Task: estimate the r2SCAN result for TaNbCo6 [P4/mmm].
Answer: density 11.15 g/cm³, mean distance to the nearest neighbour 2.545 Å, mean distance from Ta to its 12 nearest neighbours 2.547 Å and mean distance from Nb to its 12 nearest neighbours 2.545 Å

Q: What does r2SCAN give for monoclinic In6Ga3BP4As6 [C2]?
A: The density is 5.144 g/cm³, the mean distance to the nearest neighbour is 2.423 Å, the lattice constant a is 5.741 Å, the lattice constant b is 29.05 Å, the lattice constant c is 5.740 Å and the β of the conventional cell is 90.19 °.

Q: What does r2SCAN give for Pb2HgSnTe2Se2 [P2/m]?
A: The density is 7.886 g/cm³, the mean distance to the nearest neighbour is 3.014 Å, the lattice constant a is 7.746 Å, the lattice constant b is 4.317 Å, the lattice constant c is 7.793 Å and the β of the conventional cell is 112.1 °.

Q: What does r2SCAN give for orthorhombic ordered Hf0.75Ti0.25S [Fmm2]?
A: The density is 8.920 g/cm³, the mean distance to the nearest neighbour is 2.562 Å, the mean distance from Ti to its 6 nearest neighbours is 2.561 Å and the mean distance from Hf to its 6 nearest neighbours is 2.578 Å.

Task: estimate the r2SCAN result for tetragonal Sn3HgMg4S6Te2 [I4mm].
Answer: density 4.659 g/cm³, mean distance to the nearest neighbour 2.617 Å, lattice constant a 5.537 Å, lattice constant c 25.61 Å, mean distance from Hg to its 4 nearest neighbours 2.865 Å and mean distance from Sn to its 4 nearest neighbours 2.845 Å

Q: What does r2SCAN+D3(BJ) give for Pd3Te3Se [Cm]?
A: The density is 8.350 g/cm³, the mean distance to the nearest neighbour is 2.587 Å, the lattice constant a is 23.02 Å, the lattice constant b is 3.947 Å, the lattice constant c is 6.871 Å and the β of the conventional cell is 95.76 °.

Q: What does r2SCAN give for orthorhombic ZrNbFe2P2 [Pmn21]?
A: The density is 7.517 g/cm³, the mean distance to the nearest neighbour is 2.370 Å, the lattice constant a is 3.654 Å, the lattice constant b is 6.218 Å, the lattice constant c is 6.958 Å and the mean distance from Zr to its 16 nearest neighbours is 2.891 Å.

Task: estimate the r2SCAN result for monoclinic Cu3Pd5Sn3 [Cm].
Answer: density 10.46 g/cm³, mean distance to the nearest neighbour 2.723 Å, lattice constant a 8.942 Å, lattice constant b 3.885 Å, lattice constant c 10.09 Å and β of the conventional cell 102.2 °

Task: estimate the PBEsol result for tetragonal LiCu2TaS4 [P-42m].
Answer: density 4.140 g/cm³, mean distance to the nearest neighbour 2.332 Å, lattice constant a 5.445 Å, lattice constant c 5.997 Å and mean distance from S to its 4 nearest neighbours 2.370 Å

Q: What does r2SCAN+D3(BJ) give for monoclinic Bi2In2STe5 [P2/m]?
A: The density is 6.918 g/cm³, the mean distance to the nearest neighbour is 2.953 Å, the lattice constant a is 7.325 Å, the lattice constant b is 4.265 Å, the lattice constant c is 10.43 Å and the β of the conventional cell is 103.9 °.

Q: What does PBEsol give for monoclinic CuAg3Sb4 [Cm]?
A: The density is 8.623 g/cm³, the mean distance to the nearest neighbour is 2.741 Å, the lattice constant a is 7.932 Å, the lattice constant b is 8.217 Å, the lattice constant c is 5.568 Å and the β of the conventional cell is 111.9 °.

Task: estimate the PBEsol result for VWO5 [P4/n].
Answer: density 5.463 g/cm³, mean distance to the nearest neighbour 1.736 Å, lattice constant a 6.618 Å, lattice constant c 4.368 Å and mean distance from W to its 4 nearest neighbours 1.787 Å

Task: estimate the HSE06 result for orthorhombic Cs2PbCl2IBr [Fmm2].
Answer: density 4.057 g/cm³, mean distance to the nearest neighbour 3.182 Å, mean distance from Br to its nearest neighbour 2.964 Å and mean distance from I to its nearest neighbour 3.269 Å

Task: estimate the r2SCAN result for orthorhombic SrCa3AgPd3 [Pmm2].
Answer: density 5.615 g/cm³, mean distance to the nearest neighbour 3.070 Å, lattice constant a 5.108 Å, lattice constant b 5.126 Å, lattice constant c 7.173 Å and mean distance from Pd to its 14 nearest neighbours 3.326 Å

Task: estimate the PBEsol result for Ni2MnFe [C2] (remark: doubtful).
Answer: density 8.852 g/cm³, mean distance to the nearest neighbour 2.450 Å, lattice constant a 8.619 Å, lattice constant b 4.943 Å, lattice constant c 7.408 Å and β of the conventional cell 125.5 °

Q: What does r2SCAN+D3(BJ) give for trigonal ordered PdSe0.25S1.75 [P3m1]?
A: The density is 5.705 g/cm³, the mean distance to the nearest neighbour is 2.400 Å, the lattice constant a is 7.158 Å, the lattice constant c is 4.782 Å, the mean distance from Se to its 3 nearest neighbours is 2.498 Å and the mean distance from S to its 3 nearest neighbours is 2.396 Å.

Q: What does r2SCAN give for tetragonal YLuCl5F [I4mm]?
A: The density is 2.967 g/cm³, the mean distance to the nearest neighbour is 2.422 Å, the lattice constant a is 7.368 Å, the lattice constant c is 9.488 Å, the mean distance from F to its 2 nearest neighbours is 2.164 Å and the mean distance from Cl to its 2 nearest neighbours is 2.607 Å.

Task: estimate the r2SCAN result for cubic NiAgAl2 [Fm-3m].
Answer: density 6.619 g/cm³, mean distance to the nearest neighbour 2.619 Å, mean distance from Ni to its 8 nearest neighbours 2.619 Å and mean distance from Ag to its 8 nearest neighbours 2.619 Å

Q: What does r2SCAN give for monoclinic Ag3TeSeS2F [Cm]?
A: The density is 5.341 g/cm³, the mean distance to the nearest neighbour is 2.362 Å, the lattice constant a is 8.456 Å, the lattice constant b is 7.433 Å, the lattice constant c is 6.159 Å and the β of the conventional cell is 99.89 °.

Task: estimate the r2SCAN result for rhombohedral Lu4ZrTi3O14 [R-3m].
Answer: density 7.418 g/cm³, mean distance to the nearest neighbour 2.023 Å, lattice constant a 7.150 Å, lattice constant c 17.58 Å, mean distance from Ti to its 6 nearest neighbours 1.953 Å and mean distance from Zr to its 6 nearest neighbours 2.079 Å

Task: estimate the HSE06 result for monoclinic Sr2PbB3P3O15 [C2].
Answer: density 4.396 g/cm³, mean distance to the nearest neighbour 1.611 Å, lattice constant a 11.95 Å, lattice constant b 6.898 Å, lattice constant c 6.854 Å and β of the conventional cell 90.02 °

Q: What does HSE06 give for rhombohedral Sr5Ca3Ni2S12 [R32]?
A: The density is 3.476 g/cm³, the mean distance to the nearest neighbour is 2.547 Å, the lattice constant a is 11.14 Å, the lattice constant c is 14.14 Å, the mean distance from Ca to its 6 nearest neighbours is 2.902 Å and the mean distance from Sr to its 6 nearest neighbours is 2.952 Å.

Q: What does PBEsol give for hexagonal Co6BSiGe [P-6]?
A: The density is 8.533 g/cm³, the mean distance to the nearest neighbour is 2.192 Å, the lattice constant a is 6.276 Å, the lattice constant c is 2.654 Å, the mean distance from Si to its 11 nearest neighbours is 2.407 Å and the mean distance from Ge to its 11 nearest neighbours is 2.453 Å.

Q: What does r2SCAN give for monoclinic InGaAl2BSb5 [Cm]?
A: The density is 5.107 g/cm³, the mean distance to the nearest neighbour is 2.539 Å, the lattice constant a is 22.39 Å, the lattice constant b is 4.266 Å, the lattice constant c is 6.065 Å and the β of the conventional cell is 105.5 °.